Simulation summary

gas-phase dissociative ionization e⁻ + MoCpH2 → MoH2 + Cp⁺ + 2 e⁻ by B2GP-PLYP-D3(BJ)//ωB97X-D3(BJ) (remark: not checked against measurements) -> thermochemical threshold at 0 K 11.83 eV
bare Mo(110), HfCl4 adsorbed on a full inhibitor layer of (dimethylamino)trimethylsilane (bound by SiMe3(NMe2) → SiC5H14N* + ½ H2; 2.0 per nm²), less one molecule per cell,, 1.54 nm² cell, gas at 10 Pa by transition-state theory on optB88-vdW//r2SCAN+rVV10 (remark: not checked against measurements; with estimated vibrations) -> base-10 logarithm of the equilibrium fractional coverage of the intact adsorbate at 250 °C, without reactions 0.0
Al-doped Σ11 (113)[1-10] symmetric tilt grain boundary in fcc Ir, areal solute density 1/0.86 nm⁻² by DFT-PBEsol (remark: only its sign in r2SCAN was checked against measurements) -> Rice-Wang change in work of separation per solute atom, solute left in its as-cleaved position (negative if embrittling) -0.42 eV
B4 ZnO, Y dopant on a Zn site, each chemical potential set to the energy per atom of the pure element by DFT-HSE06 (remark: a hybrid suits this metal reservoir poorly; not checked against measurements) -> defect formation energy with E_F halfway between the VBM and CBM -4.86 eV, favoured charge state with the Fermi energy at the middle of the band gap 1 e, formation energy in the +1 charge state with the Fermi level at the valence band maximum -6.13 eV
β-MoSi₂, interstitial Zn atom by DFT-HSE06 (remark: this charge state isn't settled) -> distance between Zn and its nearest neighbor Si in the +2 charge state 2.14 Å, distance between Zn and its nearest neighbor Si in the 0 charge state 2.14 Å
Si(100)-(2×1), with one NH2 and one H on each dimer, and every NH2 on the same side of the row, reaction N-H* + Hf(NEtMe)4 → N-Hf(NEtMe)3* + HNEtMe (first ligand exchange), 1.18 nm² cell by HSE06-D3(BJ)//r2SCAN+rVV10 (remark: r2SCAN+rVV10 missed its lab check on barriers; crowded by its periodic images) -> energy barrier measured from the adsorbed state 0.39 eV, apparent activation energy (TS relative to the separated reactants) -0.66 eV, activation energy of the reverse reaction starting from the adsorbed products 0.56 eV
amorphous In-Ga-Zn oxide (In:Ga:Zn = 2:1:1), O atom (bonded to 1 In, 1 Ga and 1 Zn at 1.81 to 2.05 Å), defect-free, quenched sample 1 by r2SCAN with semicore states (remark: such values missed their lab check; a learned potential made the glass) -> ¹⁷O quadrupole coupling C_Q (eQV_zz/h) 5.43 MHz
gas-phase reaction SiH3(NCO) → SiH2 + HNCO by transition-state theory on PBE0-D3(BJ) (remark: not checked against measurements; the saddle lies below the separated products) -> log10 k∞ (s⁻¹) at 200 °C -21.5, log10 k∞ (s⁻¹) at 300 °C -15.3, log10 k∞ (s⁻¹) at 400 °C -10.9
NiSi (No. 62), Sn dissolved, rich limits from the elemental reference phases or the onset of spontaneous vacancy formation, neglecting secondary compound phases by PBEsol on r2SCAN geometries (remark: not checked against measurements) -> equilibrium activation energy for diffusion by the interstitial mechanism, relative to its most stable site (Ni-rich limit) 5.60 eV, equilibrium activation energy for diffusion by the interstitial mechanism, relative to its most stable site (Si-rich limit) 4.42 eV
Be/Zr co-substituted wurtzite AlN with cation-site fractions of 4.17% Be and 4.17% Zr, fully relaxed, single Al₄₄Be₂Zr₂N₄₈ SQS, single domain by r2SCAN+rVV10 -> clamped-ion contribution to the piezoelectric constant e33 -0.48 C m⁻², e33, ionic part 2.14 C m⁻², clamped-ion C33 459 GPa
a free-standing (110) film of 8 cation layers cut from monoclinic (P21/c) ZrO2, with 3 × (O added as a peroxide) on each face per 39 Å² cell by r2SCAN+rVV10 (remark: the same calculation in HSE06 missed its lab check; the k-mesh can miss a band edge) -> ionization energy from the bulk VBM averaged over both surfaces 7.89 eV
pristine bixbyite In₂O₃(111) surface, reaction In(acac)2* + Hacac(g) → In(acac)3* + H* (on O) at a top In atom (originally bonded to 5 O), 1.78 nm² surface cell by r2SCAN+rVV10 (remark: not checked against measurements; a state may be metastable; crowded by its periodic images) -> reaction energy for uptake of the ligand -1.13 eV
Ir substituting for one Sc atom at a depth of 2.6 Å in Al/Sc-terminated Al₃Sc(111) by BEEF-vdW on rescaled rev-vdW-DF2 geometries (remark: the same calculation in rev-vdW-DF2 missed its lab check on pure metals) -> substitution energy of Ir for Sc relative to bulk Ir and bulk Sc 0.63 eV, energy of the impurity at this site relative to the same kind of site 4.9 Å deep (negative means more stable here) -0.67 eV
gaseous BH3(CO), name: carbonyltrihydridoboron by ωB97M-V//ωB97X-D3(BJ) -> C 2p character of the excess-electron orbital in the relaxed anion 50 %, O 2p character of the excess-electron orbital in the relaxed anion 26 %, H 1s character of the excess-electron orbital in the relaxed anion 7 %, C 2s character of the excess-electron orbital in the relaxed anion 4 %, fraction of the relaxed anion's excess-electron orbital outside the occupied free-atom shells 10 %, rms radius of the anion orbital holding the extra electron after geometry relaxation 1.7 Å
Cl on O's site in amorphous In-Ga-Zn oxide (In:Ga:Zn = 2:1:2), Fermi level at the conduction band minimum, against ½Cl2 and ½O2 by DFT-r2SCAN (remark: a learned potential made the glass; not checked against measurements; some of its traps are shallow in r2SCAN, and may ionise in a larger cell) -> standard deviation of the formation energy over sites, charge state -1 1.47 eV
hydrolytic cleavage of the aluminum–oxygen bond of the Al₂O₃ model compound Al(OH)₂(H₂O)-OAl(OH)₂(H₂O) by H₃O⁺ in aqueous acid, 3 additional explicit water molecules, 1 M etchant, hydrolysis by ωB97M-V/SMD//B3LYP-D4 (remark: this method missed its lab check; the metal has fewer neighbors than in many solids, so may react far more easily than its film; the metal may hold too few waters; ωB97M-V's barriers on metals are below measured ones; forms with a further bridge, which can be much lower, were left out) -> in vacuo electronic energy contribution to the free energy of activation at 25 °C 109.8 kJ mol⁻¹, implicit-solvent correction to the activation free energy at 25 °C -65.9 kJ mol⁻¹, zero-point energy contribution to the Gibbs free energy of activation at 25 °C 2.8 kJ mol⁻¹, thermal correction to ΔH‡ at 25 °C (ZPE not included) -6.4 kJ mol⁻¹, contribution of the entropy of activation to ΔG‡ at 25 °C (−TΔS‡) 14.7 kJ mol⁻¹
ZnO (P63mc) with Ti on 2.78% of the Zn sites (1.2×10²¹ cm⁻³), periodic array of neutral dopants, at the undoped r2SCAN lattice, no spin-orbit coupling by LAK on r2SCAN geometries (remark: not checked against measurements) -> calculated undoped host band gap 1.465 eV
HfMo₂ (No. 227), DFT-r2SCAN optimised crystal structure by HSE06 + Boltzmann transport with a constant mean free path (remark: the same calculation in r2SCAN missed its lab check) -> weak-field ordinary Hall coefficient at 295 K -0.252 ×10⁻¹⁰ m³/C
N vacancy near the interface of Si₃N₄ on the polar faces of Al₀.₂₅Ga₀.₇₅N, 2.3 Å into amorphous Si₃N₄ from interface 2 (N face, (000-1), of Al₀.₂₅Ga₀.₇₅N), site bonded to 3 Si by HISS (remark: one site in one model; a metastable level in HSE06; the defect moves or rebonds away from this site; a nearby site is lower; a lower state of another sort isn't counted; not converged with the cell's size; the same calculation in HSE06 missed its lab check) -> ε(+2/+1) − E_VBM, Al₀.₂₅Ga₀.₇₅N 2.46 eV
amorphous SnO2 by r2SCAN+rVV10 (remark: a learned potential made the glass) -> calculated band gap including tail states 1.19 eV
Mg at the fcc Cu Σ13(320)[001] STGB, sitting substitutionally on Cu positions, solute excess counted as 1.45 solute atoms per nm² by DFT-r2SCAN -> smallest distance between an magnesium atom and any copper atom 2.71 Å, q_Bader(Mg solute) 1.59 e, expansion normal to the boundary relative to the clean boundary 0.09 Å
amorphous In-Ga-Zn oxide (In:Ga:Zn = 1:3:6), O atom (bonded to 1 In and 3 Zn; 3.37 Å from the defect) at an O vacancy (charge 0; the missing O was bonded to 1 Ga and 3 Zn; nearest metals Ga at 1.6 Å, Zn at 1.6 Å, Zn at 1.9 Å, Zn at 2.5 Å and Zn at 3.3 Å) by LAK on r2SCAN geometries (remark: such values missed their lab check; a learned potential made the glass) -> ¹⁷O quadrupole coupling C_Q (eQV_zz/h) -2.70 MHz
Co(CO)₄ + SiH₃⁺ product channel in the gas-phase dissociation of Co(SiH₃)(CO)₄⁺ by ωB97M-V//ωB97X-D3(BJ) (remark: not checked against measurements; the double hybrid and the other functionals disagree) -> E_diss at 0 K 2.66 eV
dissociative ionization of gaseous SbH₂Br into SbH₂ + Br⁺ + 2 e⁻ by electron impact by ωB97M-V//ωB97X-D3(BJ) (remark: not checked against measurements) -> thermochemical threshold at 0 K 14.31 eV
the transition state of the gas-phase silylation Mo(N(CH3)2)4 + SiH4 → Mo(N(CH3)2)3(SiH3) + HN(CH3)2, triplet path by ωB97X-D3(BJ) -> imag. freq. (abs. value) 1315 cm-1, d(Mo–H) of the additional bond between the reactants 2.01 Å, Mayer bond index of the additional Mo–H bond joining the two reactants 0.21, net Hirshfeld charge on the first reactant moiety 0.15 e, sum of atomic spin populations over the first reactant 1.96
the aqueous cleavage of the Si-O bond of SiH(OH)2-OSiH3 (a cluster model of hydrogen silsesquioxane) by water, 3 further explicit waters, in pure water, associative path by ωB97M-V/C-PCM//B3LYP-D4 (remark: this method missed its lab check) -> reactant-complex free energy at 25 °C, referenced to the free reactants 11.7 kJ mol⁻¹, G(adduct intermediate) − G(separated reactants) at 25 °C 89.7 kJ mol⁻¹, G(product complex) − G(separated reactants) at 25 °C 28.0 kJ mol⁻¹
gas-phase reaction SbH2(OSiMe3) → SbH2 + OSiMe3 by a collision-limit estimate on ωB97M(2)//PBE0-D3(BJ) (remark: not checked against measurements) -> upper-bound log10 k(p→∞) at 200 °C, with k in s⁻¹ -19.3, upper-bound log10 k(p→∞) at 300 °C, with k in s⁻¹ -12.7, upper-bound log10 k(p→∞) at 400 °C, with k in s⁻¹ -8.1
H adsorbed on clean NiAl(110), coverage 8.7 nm⁻², removal of one surface atom as AlH3(g), 0.92 nm² surface cell by rev-vdW-DF2//r2SCAN+rVV10 (remark: not checked against measurements; an upper bound) -> E_rem, lowest value among the sites found, any ligands sourced from the surface 4.14 eV
bare (0001) face of cobalt, reaction [C6H5N]H* + MoO2Cl2 → [C6H5N]MoO2Cl* + HCl at a full inhibitor layer of aniline (bound by aniline → C6H6N* + ½ H2; 2.0 per nm²), surface cell area 1.47 nm², p = 10 Pa by transition-state theory on rev-vdW-DF2//r2SCAN+rVV10 (remark: not checked against measurements; the separated products may be too high; with estimated vibrations) -> E_a for desorption of the gaseous product (Arrhenius, 400 °C) 0.30 eV, log10 of the first-order rate constant for desorption of the gaseous product in s⁻¹ at 400 °C 12.8
low-density amorphous structure of InGaZnO₄ at 4.75 grams per cubic centimetre, O atom (bonded to 2 In and 1 Ga; 2.92 Å from the defect) at interstitial H (charge -1; as a hydroxyl; nearest metals In at 2.6 Å, Zn at 2.7 Å, In at 2.7 Å, Ga at 3.0 Å and Ga at 3.1 Å) by HSE06 on r2SCAN geometries (remark: such values missed their lab check; a learned potential made the glass; metals trap two of the electrons, and in HSE06 such forms are almost never as stable as charge +1) -> ¹⁷O quadrupole coupling C_Q (eQV_zz/h) 5.41 MHz
4H-SiC, interstitial Ti atom, 4H polytype, charge 0, spin 1, about Cs symmetry, nucleus: Si with 4 C at 1.86 to 1.98 Å and 1 Ti at 2.45 Å, 2.45 Å from the atom with the most spin, mean of 2 alike by DD-PBE0 on HSE06 geometries (remark: the ground state is unsure) -> net spin within the atom's Voronoi cell 0.073 electrons
bare Pt(111), (benzene)(1,3-cyclohexadiene)ruthenium adsorbed, 1.07 nm² cell, gas at 10 Pa by transition-state theory on rev-vdW-DF2//r2SCAN+rVV10 (remark: this method missed its lab check on desorption; a lower, reacted state exists; its electronic state is in doubt) -> base-10 logarithm of the equilibrium fractional coverage of the intact adsorbate at 250 °C, without reactions -1.7